DFT results

1. CuZrF6 (space group C2/m), (001) slab, 12.4 Å thick film: r²SCAN+D3(BJ)-ATM net magnetic moment 0.12 μB per atom
2. CaCdPH (space group P63mc), (11-20) surface, 6.3 Å film: PBEsol electron affinity 3.31 eV